| Crystal | Symmetry | System | Method | Remark | Result |
|---|---|---|---|---|---|
| tetragonal MgGa2SnAs4 | I-42m, No. 121 | Ge substituting for Ga (Ge_Ga), site fraction 1/8 | hybrid DFT (HSE06) | doubtful: it includes the strain energy of another functional's geometry | ΔE_sub 1.6 eV |
| LiZn2GaSe4 | I-42m | - | PBEsol+U | - | calculated bandgap 1.9 eV |
| tetragonal SrPdSb(100) surface | I41md, No. 109 | d_slab = 9.0 Å | hybrid DFT (HSE06) | - | DOS near E_F (about ±0.2 eV) 0.550 states/eV per atom |
| tetragonal Nb5Te4 | I4/m, No. 87 | Cd substituting for Nb (Cd_Nb) (12-fold site), site fraction 1/15 | DFT (r2SCAN) | - | ΔE_sub 2.3 eV |